Simulation summary

Calculations on a surface Ni atom (bonded to 5 Si, and to Cl and Ti of the adsorbate; 0.3 Å above the adsorbate-free surface's top heavy atom) beside reacted TiCl4 (split into Cl3Ti (on Ni and Si) and Cl (on Si)) on bare NiSi(010), in the setting Pnma, whose b is the shortest axis (coverage 0.89 per nm²) with RPBE ΔSCF on r2SCAN+rVV10 geometries (remark: its lab check passed, but had no case like this; the thin slab distorts; the surface is metastable, as it has a lower form; other products may be lower) yield a ΔE_B(Ni 2p3/2) relative to the substrate line of -0.92 eV.